Calculated properties

Task: estimate the harmonic transition-state theory on r²SCAN+rVV10//rev-vdW-DF2 result for the reaction Cu(hfac)(vtms)* → Cu(vtms)* + hfac* on Al/Cu-terminated η2-CuAl(001) (axes b < c < a) (hfac: hexafluoroacetylacetonate, vtms: vinyltrimethylsilane, SiC5H12) (remark: the same calculation in rev-vdW-DF2 missed its lab check on barriers; it probably has a faster way to split).
Answer: log10 of the forward rate constant in s⁻¹ at 200 °C 7.6, log10 of the forward rate constant in s⁻¹ at 300 °C 8.4, log10 of the forward rate constant in s⁻¹ at 400 °C 9.1, log10 of the reverse rate constant in s⁻¹ at 300 °C, per site at unit coverages 5.9 and log10 of the reaction probability per gas-surface collision at 300 °C 0.0

Q: What does harmonic transition-state theory on optB88-vdW//rev-vdW-DF2 give for the reaction Co(tmeda)Cl2* → CoCl2* + tmeda* on Si-terminated CoSi2(111) precovered with 8.1 H per nm² (1.49 nm² cell, tmeda: tetramethylethylenediamine) (remark: the same calculation in rev-vdW-DF2 missed its lab check on clean surfaces' barriers; an adsorbed state may be short-lived; it may split as it lands; the layer has a lower arrangement that the search missed; may be too fast, as any rise to the separated fragments isn't counted)?
A: The log10 of the forward rate constant in s⁻¹ at 200 °C is 6.4, the log10 of the forward rate constant in s⁻¹ at 300 °C is 7.6 and the log10 of the forward rate constant in s⁻¹ at 400 °C is 8.5.

Task: estimate the harmonic transition-state theory on rev-vdW-DF2 result for F atom transfer from adsorbed AlCl2F to the Al-terminated NiAl(100) surface, leaving AlCl2* (remark: this method missed its lab check on barriers).
Answer: log10 of the forward rate constant in s⁻¹ at 200 °C 8.0, log10 of the forward rate constant in s⁻¹ at 300 °C 8.9, log10 of the forward rate constant in s⁻¹ at 400 °C 9.6, log10 of the reverse rate constant in s⁻¹ at 300 °C, per site at unit coverages 9.3 and log10 of the reaction probability per gas-surface collision at 300 °C 0.0

Task: estimate the harmonic transition-state theory on RPBE//rev-vdW-DF2 result for dissociation of adsorbed SiBr2N(CH3)2 into adsorbed N(CH3)2 and SiBr2 on Si/Ti-terminated C54-TiSi2(131) (axis setting a < b < c) (remark: a bond is so stretched that an adsorbate may be little more than its pieces; only an estimate, as no saddle converged; a reactant or product has no intact minimum; further bonds break past the saddle).
Answer: log10 of the forward rate constant in s⁻¹ at 200 °C 5.0, log10 of the forward rate constant in s⁻¹ at 300 °C 6.3 and log10 of the forward rate constant in s⁻¹ at 400 °C 7.3

Q: What does harmonic transition-state theory on r²SCAN+rVV10//rev-vdW-DF2 give for the decomposition of adsorbed cyclo[C(CH3)(SiH)CHCHCHCH] into the adsorbates cyclo[C(CH3)(Si)CHCHCHCH] and H on ScSi(010) terminated by Sc and Si (unit cell with c < a < b) (remark: the same calculation in rev-vdW-DF2 missed its lab check on barriers)?
A: The log10 of the forward rate constant in s⁻¹ at 200 °C is 9.0, the log10 of the forward rate constant in s⁻¹ at 300 °C is 9.8, the log10 of the forward rate constant in s⁻¹ at 400 °C is 10.4 and the log10 of the reverse rate constant in s⁻¹ at 300 °C, per site at unit coverages is 7.8.

Q: What does harmonic transition-state theory on rev-vdW-DF2 give for N abstraction from N2O* to give NO* and N* on Mo(110) bearing 1.7 PhEt per nm² (1.75 nm² cell, PhEt: ethylbenzene) (remark: this method missed its lab check on clean surfaces' barriers; it may split as it lands; the search may have missed a lower arrangement of the layer)?
A: The log10 of the forward rate constant in s⁻¹ at 200 °C is 8.1, the log10 of the forward rate constant in s⁻¹ at 300 °C is 9.0 and the log10 of the forward rate constant in s⁻¹ at 400 °C is 9.6.

Q: What does harmonic transition-state theory on rev-vdW-DF2 give for the dissociation step *cyclo[CH(SiH2)CHCHCHCH] → *C5H5 + *SiH2 on HfSi(210) (Si-terminated, axes b < c < a) (remark: this method missed its lab check on barriers)?
A: The log10 of the forward rate constant in s⁻¹ at 200 °C is 9.8, the log10 of the forward rate constant in s⁻¹ at 300 °C is 10.5, the log10 of the forward rate constant in s⁻¹ at 400 °C is 11.1 and the log10 of the reverse rate constant in s⁻¹ at 300 °C, per site at unit coverages is 3.8.

Q: What does harmonic transition-state theory on optB88-vdW//rev-vdW-DF2 give for the reaction Rh(cod)(Cp)* + O* → Rh(cod)* + cyclo[CH(O)CHCHCHCH]* on Rh(100) (cod: 1,5-cyclooctadiene) (remark: the same calculation in rev-vdW-DF2 missed its lab check on barriers; the path may rise further; the barrier may be too low, as DFT didn't follow the whole path; only an estimate, as no saddle converged)?
A: The base-10 logarithm of the per-site forward rate constant in s⁻¹ at 200 °C and unit coverages is 6.2, the base-10 logarithm of the per-site forward rate constant in s⁻¹ at 300 °C and unit coverages is 7.3, the base-10 logarithm of the per-site forward rate constant in s⁻¹ at 400 °C and unit coverages is 8.1 and the log10 of the reverse rate constant in s⁻¹ at 300 °C, per site at unit coverages is -6.5.